Simulation summary

Q: What does HSE06@PBE give for W2TeO9 (space group Cmmm) (at a pressure of 5 GPa)?
A: The calculated energy gap is 2.29 eV.

Task: estimate the PBEsol result for MnVC2 (space group P-6m2) (-1% uniaxial strain along [0001]).
Answer: unit cell dimension a 2.692 Å, length of lattice vector c 5.231 Å, crystallographic density Dx 6.571 g/cm³, average nearest-neighbour interatomic distance 2.004 Å, d_min(Mn–first shell) 1.977 Å and longest Mn–X distance (X = first-shell neighbor) 1.977 Å